DFT results

Ca7BiZr8(BO3)16 in P-1, (0 1 1) facet by r²SCAN → surface energy 0.85 J/m2
LiNiSnO4 in Imma by r2SCAN+U → modulus of elasticity in shear 65 GPa, Young's modulus of elasticity 163 GPa
Nb5Al in Cmmm by r²SCAN → volume per atom 17.6 Å^3/atom
Ba3Ta2O7 in I4/mmm by r²SCAN → incompressibility 147 GPa
double perovskite Sr2MnMoO6 in P21/c, element: O, face: (0 0 1) by r2SCAN+U → formation energy of a surface O vacancy 3.37 eV
Ni4Pb3Sn in Pmmn, (1 1 2) facet, spin-unpolarized by r²SCAN → surface energy 0.92 J/m2
ordered ZnSe0.2S0.8 in I-4, neutral Zn vacancy (VZn) by r2SCAN+rVV10 → change in net magnetic moment per vacancy 0.94 μB
TiTa4W3 in Pmmm, (112) surface by r²SCAN → surface energy 2.82 J/m2